First-principles data

Calculations on a neutral iron vacancy ($\mathrm{V_{Fe}}$) in NbFeSb half-Heusler (24-site supercell) with PBEsol yield a mean outward shift of the defect site's first shell of neighbours of -0.051 Å and a largest shift of a host atom of 0.099 Å.
With PBEsol, we obtain for the RuNiCu$_{3}$(110) surface (space group I4mm, No. 107) (slab thickness = 3.6 Å) a spin polarisation near the Fermi level of -8.78 %.
With r2SCAN+rVV10, we obtain for Mo$_{3}$ReTe$_{8}$ (space group Pmm2, No. 25) an energy of formation of -0.2 eV/atom.
With PBE+D3(BJ), we obtain for phosphorus incorporated on the sulfur sublattice ($\mathrm{P_{S}}$) (site 1 of 3) in WReS$_{3}$Se (space group P3m1, No. 156) (16.7% P doping) a lattice constant a of 3.143 Å, a lattice constant c of 12.33 Å, a mean distance from the doped site to its 3 nearest neighbours of 2.434 Å and a change in volume per atom of -0.530 %.
Calculations on a 2D sheet of GeBi$_{2}$Te$_{4}$ (space group R-3m, No. 166) (2 layers thick) with HSE06 yield a calculated smallest direct gap of 0.991 eV. Experiment gives bulk GeBi2Te4 (trigonal, R-3m) a band gap of 0.19 eV.
Calculations on the B1 HfN(001) surface (slab thickness = 4.5 Å) with r²SCAN yield a work function of 2.7 eV. In experiments on HfN (Fm-3m), the work function is 3.7 eV.
With vdW-DF-C09, we obtain for the orthorhombic-I HfO$_{2}$(001) surface (space group Pbca, No. 61) (slab thickness = 10.1 Å) (remark: doubtful: it includes the strain energy of another functional's geometry) a surface energy of 2.1 J/m2.
With RPBE, we obtain for the (10-10) surface of TaNb5N6 (space group P-62m) (13.3 Å film) a density of states within about 0.2 eV of the Fermi level of 0.397 states/eV per atom.